Simulation summary

r²SCAN+rVV10 predicts that ytterbium(II) iodide (P3̄m1) (for T = 300 K) has a heat-carrier mean free path (median) of 26 nm, a median group velocity v_g of the heat carriers of 1.2 km/s and a median relaxation time τ of the heat carriers of 18 ps.

r2SCAN meta-GGA gives Cd₂S₃Zn (Imm2) (for T = 300 K) a heat-carrier mean free path (median) of 150 nm, a median group velocity v_g of the heat carriers of 2.1 km/s and a median relaxation time τ of the heat carriers of 64 ps.

r²SCAN+U predicts that CoF₆FeNi (P4₂nm) (for T = 300 K) has a heat-carrier mean free path (median) of 20 nm, a median group velocity v_g of the heat carriers of 2.9 km/s and a median relaxation time τ of the heat carriers of 6.0 ps.

r2SCAN meta-GGA predicts that Er2Si2O7 (C2/m) (at 600 K) has a heat-carrier mean free path (median) of 21 nm, a median group velocity v_g of the heat carriers of 3.1 km/s and a median relaxation time τ of the heat carriers of 5.4 ps.

r2SCAN meta-GGA gives Ba₂O₁₀Ta₂Te (Pbca) (for T = 600 K) a heat-carrier mean free path (median) of 14 nm, a median group velocity v_g of the heat carriers of 2.2 km/s and a median relaxation time τ of the heat carriers of 6.1 ps.

r2SCAN meta-GGA predicts that half-Heusler CoHfSb (for T = 600 K) has a heat-carrier mean free path (median) of 30 nm, a median group velocity v_g of the heat carriers of 2.7 km/s and a median relaxation time τ of the heat carriers of 10 ps.

r²SCAN+rVV10 predicts that BaS₄Y₂ (Pnma) (for T = 300 K) has a heat-carrier mean free path (median) of 44 nm, a median group velocity v_g of the heat carriers of 2.5 km/s and a median relaxation time τ of the heat carriers of 15 ps.

r2SCAN meta-GGA gives double perovskite Ca₂O₆ScTa (for T = 300 K) a heat-carrier mean free path (median) of 36 nm, a median group velocity v_g of the heat carriers of 3.5 km/s and a median relaxation time τ of the heat carriers of 8.3 ps.

r²SCAN+rVV10 predicts that SbScSe₃ (P2₁/m) (for T = 600 K) has a heat-carrier mean free path (median) of 29 nm, a median group velocity v_g of the heat carriers of 2.0 km/s and a median relaxation time τ of the heat carriers of 14 ps.

r²SCAN+rVV10 predicts that CuIn₅S₄Se₄ (P4̄2m) (for T = 300 K) has a heat-carrier mean free path (median) of 54 nm, a median group velocity v_g of the heat carriers of 1.7 km/s and a median relaxation time τ of the heat carriers of 29 ps.

r2SCAN meta-GGA gives monoclinic dysprosia (for T = 300 K) a heat-carrier mean free path (median) of 25 nm, a median group velocity v_g of the heat carriers of 2.7 km/s and a median relaxation time τ of the heat carriers of 8.4 ps.

r2SCAN meta-GGA gives Ag₂CdO₄ (I4₁/amd) (for T = 300 K) a heat-carrier mean free path (median) of 29 nm, a median group velocity v_g of the heat carriers of 3.5 km/s and a median relaxation time τ of the heat carriers of 6.0 ps.

r2SCAN meta-GGA gives O₆RhSbSn (P4₂nm) (for T = 300 K) a heat-carrier mean free path (median) of 97 nm, a median group velocity v_g of the heat carriers of 3.7 km/s and a median relaxation time τ of the heat carriers of 23 ps.

r2SCAN meta-GGA predicts that triclinic rubidium niobate (for T = 300 K) has a heat-carrier mean free path (median) of 1.5 nm, a median group velocity v_g of the heat carriers of 1.8 km/s and a median relaxation time τ of the heat carriers of 0.97 ps.

r2SCAN meta-GGA gives BaO₅PdTb₂ (P4/mbm) (for T = 300 K) a heat-carrier mean free path (median) of 11 nm, a median group velocity v_g of the heat carriers of 2.5 km/s and a median relaxation time τ of the heat carriers of 4.7 ps.

r²SCAN+rVV10 predicts that Se₅Sr₆Te (C2/m) (for T = 300 K) has a heat-carrier mean free path (median) of 35 nm, a median group velocity v_g of the heat carriers of 2.0 km/s and a median relaxation time τ of the heat carriers of 16 ps.